When an Al monovacancy in monoclinic InAl3N4 (Cm) (2a (0.75, 0, 0.09)) is calculated with r2SCAN with HSE06 band edges (remark: further charges may be stable), the trap level E_t − E_v (+3/+2) is 0.40 eV, the trap depth E_c − E_t (+3/+2) is 3.10 eV, the trap level E_t − E_v (+2/0) is 0.68 eV, the trap depth E_c − E_t (+2/0) is 2.82 eV, the trap level E_t − E_v (0/-1) is 1.33 eV and the trap depth E_c − E_t (0/-1) is 2.17 eV. When the complex formed by a Sb monovacancy and a Ga antisite on the Sb site in GaSb is calculated with hybrid DFT (HSE06) (remark: Ga_Sb–v_Sb(-3) can rearrange into a lower defect; the host may rearrange around Ga_Sb–v_Sb(-3); Ga_Sb–v_Sb can rearrange into a lower defect), the metastable trap level E_t − E_v (-2/-3) is 0.55 eV and the metastable trap depth E_c − E_t (-2/-3) is 0.21 eV.